Computed values

the gas-phase dissociative electron attachment e⁻ + CrO2Et2 → Cr(O)Et2⁻ + O was studied in r2SCAN-D4//ωB97X-D3(BJ) (remark: not checked against measurements; the double hybrid and the other functionals disagree), where its thermochemical threshold at 0 K equals 4.51 eV.
Within HSE06 ΔSCF on r2SCAN+rVV10 geometries, a surface Zn atom (bonded to 3 O, and to S of the adsorbate; 1.2 Å below the adsorbate-free surface's top heavy atom) beside the adsorbed product of the step OH* + H2S → SH* + H2O on hydroxylated (0001) slab of wurtzite ZnO (bridging OH: 5.6 nm⁻²) (coverage 0.92 per nm²) (remark: its lab check passed, but had no case like this; the slab has an unscreened polarization field; the slab's own field lowers the top's lines by roughly 0.2 eV against the substrate's; the product may have lower forms) is found to have a Zn 2p3/2 chemical shift referenced to the substrate's own Zn 2p3/2 line of -0.13 eV.
the product complex of the gas-phase protolysis Ni(CH2CHCH2)Cp + PH3 → Ni(CH2CHCH2)(PH2) + CpH (singlet) was studied in PBE0-D3(BJ)//ωB97X-D3(BJ) (remark: not checked against measurements), where its enthalpy change from the free reactants at 298 K equals 15.1 kJ mol⁻¹.
Within rev-vdW-DF2, the elementary step Si2Cl6(ads) → SiCl2SiCl3(ads) + Cl(ads) on NiSi(111) terminated by both Ni and Si, at a 1-dimethylamino-2-propoxide precoverage of 1.9 nm⁻² (1.54 nm² cell, dmap: 1-dimethylamino-2-propoxide) (remark: this method missed its lab check on clean surfaces' barriers; the layer has a lower arrangement that the search missed; the saddle is mainly another motion than the bond's breaking) is found to have an activation energy (Ea) relative to the adsorbed reactant state of 0.49 eV and a transition-state level on the energy profile, with the gas-phase reactant as zero of -0.08 eV.
an O vacancy near the interface of Al-doped HfO2/SiO2 on Si(001) (0.8 Å into the amorphous SiO2 from interface 2, the first interface of SiO2 with HfO2, total charge 0, reaction: Si-Si + H2O → Si-OH + H-Si) was studied in HSE06 (remark: one path at one site in one model; an end point may not be fully relaxed; may include a change elsewhere in the stack; not checked against measurements), where its activation energy of the forward reaction equals 1.59 eV, its back-reaction barrier, Eb,rev equals 2.84 eV and its ΔE_rxn equals -1.25 eV.
the reaction Ru(CH2CHCH2)2(cod)* → Ru(CH2CHCH2)(CH2CHCH)(cod)* + H* on Ru(0001) precovered with 7.5 O per nm² (1.59 nm² cell, cod: 1,5-cyclooctadiene) was studied in harmonic transition-state theory on r2SCAN+rVV10//rev-vdW-DF2 (remark: the same calculation in rev-vdW-DF2 missed its lab check on clean surfaces' barriers; may be too fast, as any rise to the separated fragments isn't counted), where its log₁₀ of the forward rate constant kf (s⁻¹) at 200 °C equals 5.9, its log₁₀ of the forward rate constant kf (s⁻¹) at 300 °C equals 7.1 and its log₁₀ of the forward rate constant kf (s⁻¹) at 400 °C equals 7.9.
An O atom (bonded to 2 Ga and 1 Zn; 3.10 Å from the defect) at an O vacancy (charge 0; the missing O was bonded to 2 Ga and 1 Zn; nearest metals Ga at 1.7 Å, Zn at 1.9 Å, Ga at 2.9 Å, Ga at 3.0 Å and Ga at 3.6 Å) in amorphous gallium zinc oxide with an atomic Ga:Zn ratio of 1:1 was studied in r2SCAN (remark: such values missed their lab check; a learned potential made the glass; includes a lasting rearrangement of the glass), where its C_Q(¹⁷O) equals 5.61 MHz and its asymmetry parameter of the nuclear quadrupole interaction equals 0.31.
Within transition-state theory on HSE06-D3(BJ)//r2SCAN+rVV10, the etch step (*Ge)GeH(OH)2 + H2O(g) → *GeH + GeH(OH)3(g) (H2O breaking the last Ge-Ge back bond) on Ge(111), with one H on each top Ge atom (1.25 nm² cell) (remark: r2SCAN+rVV10 missed its lab check on barriers) is found to have a log10 of the reaction rate per free site in s⁻¹ from the gas phase at 1 Torr and 25 °C of -19.2, a log10 of the reaction rate per free site in s⁻¹ from the gas phase at 1 Torr and 250 °C of -9.9, a log10 of the reaction rate per free site in s⁻¹ from the gas phase at 1 Torr and 600 °C of -4.8, a log10 of the rate constant in s⁻¹ for reaction from the adsorbed state at 25 °C of -14.7, a log10 of the rate constant in s⁻¹ for reaction from the adsorbed state at 250 °C of -3.0 and a log10 of the rate constant in s⁻¹ for reaction from the adsorbed state at 600 °C of 3.2.
Within PBEsol on HSE06 geometries, a chromium-on-silicon substitution in Si2N2O (No. 36) (charge +1, spin 1/2, about C1 symmetry) is found to have a total net spin on chromium atoms of 0.94 electrons, a total net spin on nitrogen atoms of -0.01 electrons, a total net spin on oxygen atoms of 0.03 electrons and a total net spin on silicon atoms of 0.05 electrons.
Within harmonic transition-state theory on rev-vdW-DF2, the reaction ScCp3* → Sc(cyclo[CCHCHCHCH])Cp2* + H* on Al/Sc-terminated Al3Sc(111) precovered with 3.4 C2H5 per nm² (2.03 nm² cell) (remark: this method missed its lab check on clean surfaces' barriers; the surface itself rearranges; the layer rearranges into a higher form than its reference, and a lower one may exist; any barrier to entering the layer is left out; may be too fast, as any rise to the separated fragments isn't counted) is found to have a base-10 logarithm of the reaction probability per incident gas molecule at 300 °C, if not blocked by the layer of -4.4.
Within PBEsol ΔSCF on r2SCAN+rVV10 geometries, a surface O atom (bonded to Hf, and to Zr of the adsorbate; accepting an H bond from O; level with the adsorbate-free surface's top heavy atom) beside the adsorbed product of the step O-H* + ZrCp(NMe2)3 → O-Zr(C5H5)(NMe2)2* + HNMe2 on hydroxylated m-HfO2(-111) slab with 2.3 singly coordinated and 2.3 bridge-bonded OH groups per nm² of surface (coverage 0.76 per nm²) (remark: its lab check passed, but had no case like this; the product may have lower forms) is found to have an EB(O 1s) (adsorbate-free surface E_vac = 0, calibrated to one experimental line) of 534.87 eV and an O 1s chemical shift referenced to the substrate's own O 1s line of -0.48 eV.
an O vacancy near the interface of amorphous SiO2 on amorphous InGaZnO4 (model 2) (0.4 Å into the amorphous SiO2 from interface 1) was studied in r2SCAN (remark: one site in one model; includes a wider rearrangement of the stack; an unsure charge correction; the same calculation in HSE06 missed its lab check), where its (+2/0) charge transition level above the VBM of amorphous InGaZnO4 equals 0.76 eV.
the reaction 1/2 [CoCl2]2(g) + 5/6 Si3H8(g) → CoSi2(s) + 1/2 SiCl4(g) + 10/3 H2(g) was studied in ωB97M-V with measured sublimation enthalpies and rev-vdW-DF2's formation energy of the solid (remark: this method missed its lab check), where its ΔrH(298 K) equals -3.85 eV.
one Cs atom on free-standing monolayer 1T-HfS2 with one S vacancy in the upper face was studied in HSE06+rVV10 on r2SCAN+rVV10 geometries (remark: the same calculation in r2SCAN+rVV10 missed its lab check; may not be converged), where its energy of the transition state for crossing the sheet, with the free atom as zero equals 3.21 eV and its energy relative to an adatom on the pristine sheet at the transition state for passing through equals 6.10 eV.
Within HSE06, a nitrogen-on-carbon substitution complexed with a carbon antisite on the silicon site in 3C-SiC (No. 216) (3C polytype, charge 0, spin 1/2, about C3v symmetry, nucleus: Si with 4 C at 1.87 to 1.91 Å, 2.66 Å from the atom with the most spin, mean of 3 alike) (remark: the isotropic part lacks core polarization) is found to have a weakest principal silicon-29 hyperfine coupling of -42.8 MHz, an intermediate-magnitude principal value of the ²⁹Si hyperfine tensor of -44.3 MHz and a ²⁹Si A-tensor eigenvalue of greatest magnitude of -52.5 MHz.
Within LAK on r2SCAN geometries, an O atom (bonded to 2 In and 2 Zn; 3.16 Å from the defect) at an O vacancy holding two H (charge +2; as one H on metal and a hydroxyl; the missing O was bonded to 4 In; nearest metals In at 1.9 Å, In at 2.0 Å, In at 2.4 Å, In at 2.6 Å and In at 3.3 Å) in amorphous indium zinc oxide with an atomic In:Zn ratio of 2:1 (remark: such values missed their lab check; a learned potential made the glass; includes a lasting rearrangement of the glass) is found to have a C_Q(¹⁷O) of 2.35 MHz.